DFT results

Compound, Symmetry, Method, Density of electronic states at εF [per eV per atom]
monoclinic intermetallic Mg12Ag2Ga5, "C2/m, #12", DFT (r2SCAN), 0.31